{"compound": "wurtzite InN", "system": "point defect Siᵢ", "method": "DD-RSH-CAM", "remark": "a further charge may be stable; a lower state may be missing; this method missed its lab check", "maximum stable charge state, q_max [e]": 4, "lowest stable charge state q [e]": 0.00}
{"compound": "3R-MoS₂", "system": "point defect Ge_{Mo}", "method": "DD-RSH-CAM", "maximum stable charge state, q_max [e]": 0.00, "lowest stable charge state q [e]": -2}
{"compound": "orthorhombic Sb₂Se₃", "system": "point defect In_{Sb}, Wyckoff position 4c, coordinated by 5 Se at an average distance of 2.84 Å", "method": "DD-RSH-CAM", "remark": "a further charge may be stable; a charge may not be stable", "maximum stable charge state, q_max [e]": 0.00}
{"compound": "zinc blende GeSi", "space_group": "F4̄3m", "system": "point defect Sb_{Si}", "method": "DD-RSH-CAM", "remark": "a further charge may be stable; this method missed its lab check", "maximum stable charge state, q_max [e]": 1, "lowest stable charge state q [e]": 0.00}
{"compound": "In₃AlAs₄", "space_group": "P4̄3m", "system": "point defect Moᵢ, alloy with ordered site occupancies", "method": "DFT-HSE06", "remark": "a lower state may be missing; a charge may not be stable; a further charge may be stable; this method missed its lab check", "maximum stable charge state, q_max [e]": 3}
{"compound": "Pb₂ZrTiO₆", "space_group": "R3m", "system": "point defect Ga_{Pb}, site 3a, first coordination shell 9 × O, average site–O distance 2.77 Å", "method": "DFT-HSE06", "remark": "not checked against measurements", "maximum stable charge state, q_max [e]": 1, "lowest stable charge state q [e]": -1}
{"compound": "zinc blende GaAs", "system": "point defect Cl_{As}", "method": "DD-RSH-CAM", "maximum stable charge state, q_max [e]": 2, "lowest stable charge state q [e]": 0.00}
{"compound": "rutile MgF2", "space_group": "P42/mnm", "system": "B on Mg's site", "method": "r2SCAN with HSE06 band edges", "remark": "a further charge may be stable; this method missed its lab check", "maximum stable charge state, q_max [e]": 1, "lowest stable charge state q [e]": -1}
{"compound": "C", "space_group": "Fd3̄m", "system": "point defect Hf_{C}", "method": "DD-RSH-CAM", "maximum stable charge state, q_max [e]": 1, "lowest stable charge state q [e]": -1}
{"compound": "α-Si₃N₄", "system": "point defect Be_{Si}, Wyckoff position 6c, coordinated by 4 N at an average distance of 1.73 Å", "method": "DD-RSH-CAM", "remark": "a further charge may be stable", "maximum stable charge state, q_max [e]": 0.00, "lowest stable charge state q [e]": -2}
{"compound": "ZnInGaO₄", "space_group": "R3m", "system": "point defect Be_{In}", "method": "DD-RSH-CAM", "remark": "the carriers may be the host's own; a charge may not be stable; a further charge may be stable; this method missed its lab check", "maximum stable charge state, q_max [e]": 3}
{"compound": "YAl3N4", "space_group": "Cm", "system": "interstitial H, an ordered alloy", "method": "r2SCAN with HSE06 band edges", "remark": "a lower state may be missing", "maximum stable charge state, q_max [e]": 1, "lowest stable charge state q [e]": -1}
{"compound": "2H-AlN", "system": "point defect Be_{Al}", "method": "DD-RSH-CAM", "remark": "a further charge may be stable; this method missed its lab check", "maximum stable charge state, q_max [e]": 0.00, "lowest stable charge state q [e]": -1}
{"compound": "B-Nb₂O₅", "space_group": "C2/c", "system": "point defect Mgᵢ", "method": "DD-RSH-CAM", "remark": "a lower state may be missing; a further charge may be stable; this method missed its lab check", "maximum stable charge state, q_max [e]": 2, "lowest stable charge state q [e]": 0.00}
{"compound": "FeSi-type RuSi", "space_group": "P213", "system": "interstitial Zn", "method": "r2SCAN with HSE06 band edges", "remark": "a lower state may be missing; a further charge may be stable; this method missed its lab check", "maximum stable charge state, q_max [e]": 2, "lowest stable charge state q [e]": 0.00}
{"compound": "wurtzite ZnO", "space_group": "P63mc", "system": "Ga on Zn's site", "method": "DFT-HSE06", "remark": "a further charge may be stable; this method missed its lab check", "maximum stable charge state, q_max [e]": 1, "lowest stable charge state q [e]": 0.00}
{"compound": "Si₂ON₂", "space_group": "Cmc2₁", "system": "point defect Alᵢ", "method": "DD-RSH-CAM", "remark": "a lower state may be missing; this method missed its lab check", "maximum stable charge state, q_max [e]": 3, "lowest stable charge state q [e]": -3}
{"compound": "B1 MgO", "system": "point defect Liᵢ", "method": "DD-RSH-CAM", "remark": "a lower state may be missing; this method missed its lab check", "maximum stable charge state, q_max [e]": 1, "lowest stable charge state q [e]": 0.00}
{"compound": "wurtzite BeO", "space_group": "P63mc", "system": "C on Be's site", "method": "r2SCAN with HSE06 band edges", "remark": "a further charge may be stable", "maximum stable charge state, q_max [e]": 2, "lowest stable charge state q [e]": -4}
{"compound": "GeSi₃", "space_group": "P4̄m2", "system": "point defect Ni_{Si}, ordered alloy, 1c site with 4 Si nearest neighbors at an average distance of 2.36 Å", "method": "r2SCAN with HSE06 band edges", "remark": "a further charge may be stable; this method missed its lab check", "maximum stable charge state, q_max [e]": 0.00, "lowest stable charge state q [e]": -1}
{"compound": "zinc blende ZnSe", "system": "point defect Clᵢ", "method": "DD-RSH-CAM", "remark": "a lower state may be missing; this method missed its lab check", "maximum stable charge state, q_max [e]": 1, "lowest stable charge state q [e]": -1}
{"compound": "ZrO2", "space_group": "Pca21", "system": "Pt on Zr's site", "method": "DFT-HSE06", "remark": "the carriers may be the host's own; a charge may not be stable; a further charge may be stable", "maximum stable charge state, q_max [e]": 2}
{"compound": "α-Al2O3", "space_group": "R-3c", "system": "interstitial Mg", "method": "DD-RSH-CAM", "remark": "a lower state may be missing; a further charge may be stable; this method missed its lab check", "maximum stable charge state, q_max [e]": 2, "lowest stable charge state q [e]": 0.00}
{"compound": "zinc blende AlAs", "space_group": "F4̄3m", "system": "point defect Moᵢ", "method": "DD-RSH-CAM", "remark": "a lower state may be missing; a charge may not be stable; this method missed its lab check", "maximum stable charge state, q_max [e]": 3}
{"compound": "tetragonal PbTiO₃", "space_group": "P4mm", "system": "point defect Mg_{Ti}", "method": "r2SCAN with HSE06 band edges", "remark": "a further charge may be stable", "maximum stable charge state, q_max [e]": 0.00, "lowest stable charge state q [e]": -2}
{"compound": "beta-Ga2O3", "space_group": "C2/m", "system": "As on O's site, on the 4i site with 3 Ga neighbours at a mean 1.87 Å", "method": "DD-RSH-CAM", "remark": "a further charge may be stable; this method missed its lab check", "maximum stable charge state, q_max [e]": 5, "lowest stable charge state q [e]": -1}
{"compound": "ceria (CeO2)", "space_group": "Fm-3m", "system": "In on Ce's site", "method": "DD-RSH-CAM", "remark": "a further charge may be stable; this method missed its lab check", "maximum stable charge state, q_max [e]": 2, "lowest stable charge state q [e]": -1}
{"compound": "zinc-blende InAs", "space_group": "F-43m", "system": "Si on In's site", "method": "DFT-HSE06", "remark": "this method missed its lab check", "maximum stable charge state, q_max [e]": 1, "lowest stable charge state q [e]": 0.00}
{"compound": "monoclinic HfO2", "space_group": "P21/c", "system": "interstitial As", "method": "DFT-HSE06", "remark": "a lower state may be missing; this method missed its lab check", "maximum stable charge state, q_max [e]": 5, "lowest stable charge state q [e]": -3}
{"compound": "rhombohedral YOF", "system": "point defect H_{F}", "method": "DFT-HSE06", "maximum stable charge state, q_max [e]": 2}
{"compound": "rutile TiO2", "space_group": "P42/mnm", "system": "In on Ti's site", "method": "DD-RSH-CAM", "remark": "a lower state may be missing; a further charge may be stable; this method missed its lab check", "maximum stable charge state, q_max [e]": 1, "lowest stable charge state q [e]": -1}
{"compound": "hexagonal GaN", "system": "point defect Mn_{Ga}", "method": "DFT-HSE06", "remark": "this method missed its lab check", "maximum stable charge state, q_max [e]": 2, "lowest stable charge state q [e]": -1}